Calculated properties

Sc3Se4 (space group Cmmm), (010) surface by DFT (r2SCAN) => surface energy per unit area 0.53 J m-2
NiAs-type AuSn(10-12) slab by DFT (r2SCAN) => surface energy per unit area 0.66 J m-2
V3B8 (space group C2/m), (001) surface by DFT (r2SCAN) => surface energy per unit area 2.61 J m-2
trigonal CaBi2O6(0001) slab (space group P-31m) by DFT (r2SCAN) => surface energy per unit area 0.72 J m-2
trigonal ZnGeTeO6(0001) slab (space group P312) by DFT (r2SCAN) (remark: may be polar) => surface energy per unit area 1.84 J m-2
rhombohedral Ta4C3(0001) slab (space group R3m) by DFT (r2SCAN) => surface energy per unit area 2.81 J m-2
cubic K4Tl4Al6Si6O24ClF(210) slab (space group P23) by DFT (r2SCAN) (remark: perhaps lowered by a distortion) => surface energy per unit area 1.16 J m-2
rhombohedral Si3B2C6(01-12) slab (space group R-3c) by DFT (r2SCAN) => surface energy per unit area 2.02 J m-2
monoclinic CH2ClF(11-1) slab (space group P21) by r2SCAN+rVV10 => surface energy per unit area 0.19 J m-2
rhombohedral ordered Ba0.5Sr0.5TiO3(11-20) slab (space group R3m) by r2SCAN+rVV10 (remark: may be polar) => surface energy per unit area 3.84 J m-2
LiMoOCl2F3 (space group C2/m), (112) surface by r2SCAN+rVV10 => surface energy per unit area 0.13 J m-2
rhombohedral Tl2SnSe2(0001) slab (space group R-3m) by r2SCAN+rVV10 => surface energy per unit area 0.23 J m-2
monoclinic Li3Pb2Lu3Te8(001) slab (space group P2/m) by r2SCAN+rVV10 => surface energy per unit area 0.41 J m-2
Zn8CrSn3O2N10 (space group Pc), (130) surface, no spin by DFT (r2SCAN) (remark: may be polar) => surface energy per unit area 1.22 J m-2
triclinic HfGeBr4Cl2(-211) slab (space group P1) by DFT (r2SCAN) => surface energy per unit area 0.10 J m-2
orthorhombic CaCu2Al(110) slab (space group Pna21) by DFT-PBEsol => surface energy per unit area 1.02 J m-2
LiNi2Be (space group Fm-3m), (311) surface, no spin by DFT-PBEsol => surface energy per unit area 1.77 J m-2
Zr4MoGe3 (space group P-31m), (10-10) surface by DFT (r2SCAN) => surface energy per unit area 2.05 J m-2
tetragonal Ag3InGa2Se6(105) slab (space group I-4) by r2SCAN+rVV10 => surface energy per unit area 0.50 J m-2
orthorhombic KInTe(101) slab (space group Pnma) by DFT (r2SCAN) => surface energy per unit area 0.18 J m-2
orthorhombic NaThSb2(110) slab (space group Pbcm) by r2SCAN+rVV10 => surface energy per unit area 0.70 J m-2
tetragonal Ga2SnTe(116) slab (space group I-42d) by r2SCAN+rVV10 => surface energy per unit area 0.65 J m-2
Li2CdSi (space group F-43m), (331) surface by r2SCAN+rVV10 (remark: may be polar) => surface energy per unit area 0.87 J m-2
trigonal KAl3SnP4(11-20) slab (space group P3m1) by r2SCAN+rVV10 => surface energy per unit area 1.06 J m-2